DFT results

Calculations on Nb5Te2Tl2 [P4/mmm] with r2SCAN+rVV10 yield a formation energy of -0.19 eV/atom.
With r2SCAN+rVV10, we obtain for CsNaSe [P4/nmm] a Wulff-shape surface energy Σγ_hkl A_hkl/ΣA_hkl of 0.32 J m-2, a dominant facet family's share of the equilibrium crystal shape (ECS) area of 41 %, a flatness of the minimum-surface-energy crystal shape of 1.81, an equilibrium crystal shape (ECS) elongation of 1, a Wulff shape sphericity Ψ of 0.88 and a 5 nm particle formation energy of -1.249 eV/atom.
Calculations on As4CsGeNb3 [P6/mmm] (non-spin-polarized) with r2SCAN+rVV10 yield a theoretical VBM–CBM gap of 0.00 eV.
With the study of a defect (r2SCAN+rVV10, against HSE06's band edges), we obtain for a phosphorus substitutional on sulfur in (C2H6)(S12) [R-3m] a mid-gap defect formation energy in the most favourable chemical-potential limit of 1.60 eV.
Calculations on Ag14F12I3Rh [C2/m] with r2SCANh yield a D_calc of 7.46 g cm⁻³ and an energy relative to the most stable decomposition products of 93 meV/atom.
Calculations on AuEr5Pd2 [P4/ncc] with r²SCAN (remark: 4f moments left out) yield a net spin moment of 0.09 μB per atom.
Calculations on a (321)-oriented surface of La4Te3 [I-43d] with r2SCAN+rVV10 yield a γ_surf of 0.97 J m-2.
Calculations on B3Co21La5 [Cm] with r²SCAN yield a V/N of 13.7 Å^3/atom.